trigonal HfWS2Te2 (space group P3m1)
functional: BEEF-vdW
volume: 25.1 Å³ per atom

rhombohedral In2O3 (space group R-3), +0.75% shear, axes [11-20] and [1-100]
functional: GW (G0W0 from HSE06)
calculated smallest direct gap: 3.046 eV
observed: unstrained In2O3 (cubic bixbyite, Ia-3): optical gap 3.75 eV

trigonal Na2RhO2F (space group P-3m1)
functional: SOGGA11
shear modulus (Hill average): 53.39 GPa
Young's modulus (Hill average): 132.8 GPa
elastic constant C11: 189.0 GPa
elastic constant C12: 50.93 GPa
elastic constant C13: 42.42 GPa

tetragonal Ag2CdSnTe4 (space group I-42m)
functional: PBEsol
bulk modulus: 45 GPa

hexagonal YRhP (space group P-62m)
functional: PET-OMat-S (machine-learned potential)
formation energy: -1.25 eV per atom

Sc6YBiO12 (space group R-3)
functional: r2SCAN
remark: doubtful: two programs disagree under PBEsol
mean electron effective mass: 3.42 electron masses

monoclinic ZrTaWMo (space group Pm)
functional: PET-OMat-S (machine-learned potential)
shear modulus (Hill average): 45.45 GPa
Young's modulus (Hill average): 125.8 GPa
Poisson's ratio (Hill average): 0.383
longitudinal speed of sound in a polycrystal: 4.323 km/s
transverse speed of sound in a polycrystal: 1.880 km/s
elastic Debye temperature: 242.0 K

trigonal Mg2SeTe (space group P3m1)
functional: LAK
calculated smallest direct gap: 2.557 eV

hexagonal CeCuGe (space group P6_3/mmc)
functional: r2SCAN
remark: without LO-TO splitting
highest zone-center phonon frequency: 216 cm⁻¹

monoclinic TeSe2 (space group C2), -1% [010] uniaxial strain
functional: PET-OMat-S+D3(BJ) (machine-learned potential)
remark: doubtful: it relaxed to a cell whose proportions differ from the given one's by over 8%
volume: 26.8 Å³ per atom

orthorhombic ScGaAlN3 (space group Imm2), -1.5% [010] uniaxial strain
functional: r2SCAN
volume: 9.7 Å³ per atom

monoclinic Ti4NbWAl6 (space group C2/m)
functional: PET-OMat-S (machine-learned potential)
volume: 16.1 Å³ per atom

YScIn2N4 (space group R3m), -2% uniaxial strain along [0001]
functional: PET-OMat-S (machine-learned potential)
volume: 12.9 Å³ per atom

MgCd3Se2Te2 (space group P3m1), at 8 GPa
functional: r2SCAN
remark: without LO-TO splitting
highest zone-center phonon frequency: 328 cm⁻¹

tetragonal Mg2Sc2Zr (space group I4/mmm)
functional: HSE06
calculated band gap: 0.00 eV

orthorhombic CaO3 (space group Aea2)
functional: SevenNet-0+D3(BJ) (machine-learned potential)
volume: 12.5 Å³ per atom